Calculated properties

Compound; Symmetry; System; Method; Remark; Result
HfSeTe; Pm; Se-site Sb (Sb_Se) (site 2 of 4), substitution level 1/8; rVV10; -; density of electronic states g(E) within roughly 0.4 eV on either side of the Fermi level 0.255 states/eV per atom
AlB2-type titanium diboride; P6/mmm; Ti-site Ir (Ir_Ti), substitution level 1/8; optB88-vdW; -; density of electronic states g(E) within roughly 0.4 eV on either side of the Fermi level 0.246 states/eV per atom
thortveitite-type dicalcium diarsenate; -; -; rMS-RPBEl; -; "theoretical widest DOS gap near the Fermi level E_F 4.368 eV; theoretical energy separation between the highest filled and lowest empty states 4.368 eV"
NbW2C3; P-6m2; C-site B (B_C) (next to 6 W), substitution level 1/12; r2SCAN+D3(BJ); -; substitutional energy 1.0 eV
tribarium silicate; I4/mcm; Si-site Na (Na_Si), substitution level 1/4; DFT (PBEsol); -; substitutional energy 11.2 eV
Sc2Pt2Ga; -; (100) film, about 8 Å thick (on the ordered crystal's own axes), with In for the outermost Ga; optPBE-vdW; -; vacuum work function 4.5 eV
TaV3O10; P-4m2; -; r2SCAN+D3(BJ); -; formation energy per atom -2.5 eV atom⁻¹
La3Ru2Sn7; P2/m; As substituting for Sn (site 2 of 4), 1 in 14; DFT (PBEsol); -; density of electronic states g(E) within roughly 0.4 eV on either side of the Fermi level 0.629 states/eV per atom
ZrHgS2; R-3m; neutral Hg-on-Zr antisite defect (Hg_Zr), 28-atom host supercell, chemical potentials taken from the elemental phases; optB88-vdW; doubtful: it includes the strain energy of another functional's geometry; E_f 5.2 eV
Rh5PtAl6; Cmmm; neutral Al vacancy (next to 6 Al, 2 Pt and 6 Rh), 36-atom cell, from the pure elements; vdW-DF; doubtful: it includes the strain energy of another functional's geometry; E_f 1.4 eV
Sn2GeSi9; Pmm2; Si-site P (P_Si) (site 4 of 9), substitution level 1/36; r2SCAN meta-GGA; doubtful; substitutional energy 0.2 eV
TiInNi2O6; R3; -; WC; -; magnetization M 0.3 Bohr magnetons per atom
ditantalum silicide; I4/mcm; Si-site Pt (Pt_Si), substitution level 1/8; r2SCAN meta-GGA; -; substitutional energy 0.4 eV
RaMnTeO6; P312; neutral Xe interstitial, 27-atom cell, from the pure elements; HSE06 hybrid DFT; doubtful: it includes the strain energy of another functional's geometry; E_f 4.9 eV
ScNbPd14; P4/mmm; Pd-site Pt (Pt_Pd) (site 2 of 5), substitution level 1/28; SCAN+rVV10; doubtful: it includes the strain energy of another functional's geometry; substitutional energy 0.0 eV
Ag2In2GeO6; C2/m; O-site N (N_O) (4-fold site), substitution level 1/18; r2SCAN meta-GGA; -; "cell parameter a 5.438 Å; lattice parameter b 9.494 Å; c 6.232 Å; mean dopant–neighbour distance over the 4 closest atoms 2.066 Å; change in average atomic volume -0.252 %"
Ti3Sn2N5; C2/m; (100) face, 5.0 Å thick; r2SCAN meta-GGA; doubtful: it includes the strain energy of another functional's geometry; E_surf 0.0 J/m2
MnFe3; P6_3/mmc; -; DFT (PBEsol); doubtful; incompressibility 244 GPa
Sc4RhNi2; R-3m; neutral Ni self-interstitial (Ni_i), 28-atom supercell; r2SCAN meta-GGA; -; density of electronic states g(E) within roughly 0.4 eV on either side of the Fermi level 0.583 states/eV per atom
HfTiNbN3; P3m1; (11-20) surface, 6.2 Å film; r2SCAN meta-GGA; -; E_surf 2.6 J/m2
Ni3Ge; I4/mmm; (100) surface, 9.0 Å film; r2SCAN meta-GGA; -; vacuum work function 4.8 eV
CdZn7S5Se3; P3m1; S-site Sb (Sb_S) (site 2 of 5), substitution level 1/15; DFT (PBEsol); -; substitutional energy 2.8 eV
Pt3CuAl8; C2/m; Au substituting for Pt (site 2 of 2), 1 in 9; DFT (PBEsol); -; density of electronic states g(E) within roughly 0.4 eV on either side of the Fermi level 0.364 states/eV per atom
Ba2CN2Br2; C2/m; -; r2SCAN+SOC; -; formation energy per atom -1.7 eV atom⁻¹
ScPdP; P31m; neutral Sc-on-Pd antisite, 27-atom cell; HISS; -; density of electronic states g(E) within roughly 0.4 eV on either side of the Fermi level 0.292 states/eV per atom
Cd2Hg2STe3; Pmm2; neutral Te monovacancy (V_Te) (site 2 of 3), 32-atom host supercell, chemical potentials taken from the elemental phases; DFT-LDA; doubtful: it includes the strain energy of another functional's geometry; E_f 2.0 eV
Ni2Al2Se5; P-3m1; two-dimensional (2D) nanosheet, 1-layer-thick film; SCAN+rVV10; "not the ground state; doubtful: it includes the strain energy of another functional's geometry"; formation energy per atom -0.6 eV atom⁻¹
Y2RhZn6; P-3m1; (11-20) face, 5.6 Å thick; DFT-LDA; -; vacuum work function 3.7 eV
Ru2Co2CuAl5; P4/mmm; -; HISS; -; theoretical E_gap 0.0 eV
ScHfIrPd; F-43m; (110) face, 11.5 Å thick; r2SCAN meta-GGA; -; "average nearest-neighbor distance ⟨d_NN⟩ 2.729 Å; slab thickness between the outermost nuclei 9.519 Å; minimum nearest-neighbour distance 2.607 Å"
Sc3Ga2N5; Immm; (010) face, 6.7 Å thick; r2SCAN meta-GGA; -; electron affinity (EA) 2.9 eV
RbSb2; C2/m; (110) face, 8.0 Å thick; HSE06 hybrid DFT; -; ionisation energy 3.4 eV